We ran HSE06 on a Pb-for-Al substitution (Pb_Al) in intermetallic Pt3Al (space group Pm-3m) (1 out of 8) and found that its near-Fermi-level density of states (DOS, window half-width ≈ 0.4 eV) is 0.473 states/eV per atom. We ran SOGGA11 on intermetallic V3Mo8 (space group C2/m) and found that its near-Fermi-level density of states (DOS, window half-width ≈ 0.4 eV) is 0.601 states/eV per atom. We ran r²SCAN on a Ga-for-Au substitution (Ga_Au) in intermetallic In2Au2Sn (space group P-3m1) (1 out of 12) and found that its near-Fermi-level density of states (DOS, window half-width ≈ 0.4 eV) is 0.398 states/eV per atom. When Sr2Rh4InAs3 (space group P-4m2) is calculated with HSE06, the near-Fermi-level density of states (DOS, window half-width ≈ 0.4 eV) is 0.419 states/eV per atom. When S substituting for B in CrB-type NbB (space group Cmcm) (1 in 14) is calculated with SCAN+rVV10, the near-Fermi-level density of states (DOS, window half-width ≈ 0.4 eV) is 0.303 states/eV per atom. We ran r²SCAN+D3(BJ) on intermetallic Ca4Ag3Bi (space group R-3m) and found that its near-Fermi-level density of states (DOS, window half-width ≈ 0.4 eV) is 0.489 states/eV per atom. We ran GGA-PBEsol on Bi substituting for Al in NiAs-type AlAs (space group P63/mmc) (1 in 18) (remark: doubtful) and found that its near-Fermi-level density of states (DOS, window half-width ≈ 0.4 eV) is 0.239 states/eV per atom. We ran r²SCAN on a La-for-Ba substitution (La_Ba) (18-fold site) in intermetallic Ba3Ga5 (space group P63/mmc) (1 out of 12) and found that its near-Fermi-level density of states (DOS, window half-width ≈ 0.4 eV) is 0.411 states/eV per atom. We ran OFR2 on a neutral vacancy on the Mg sublattice (V_Mg) in Mg2Ni3Si Laves phase (periodic cell with 24 atoms) and found that its near-Fermi-level density of states (DOS, window half-width ≈ 0.4 eV) is 0.520 states/eV per atom. When Hf substituting for Zr in ZrTi2AgN (space group P4/mmm) (25% Hf) is calculated with HSE06, the near-Fermi-level density of states (DOS, window half-width ≈ 0.4 eV) is 0.498 states/eV per atom. When Pt7Pd (space group Fm-3m) is calculated with HSE06, the near-Fermi-level density of states (DOS, window half-width ≈ 0.4 eV) is 1.232 states/eV per atom. We ran HSE12s on Sr3NbAl2O9 (strontium niobium aluminum oxide) (space group P-3m1) and found that its near-Fermi-level density of states (DOS, window half-width ≈ 0.4 eV) is 0.298 states/eV per atom, its GH is 99.02 GPa, its Hill-averaged Young's modulus is 252.2 GPa, its C11 is 320.4 GPa, its C12 is 131.1 GPa and its C13 is 103.6 GPa.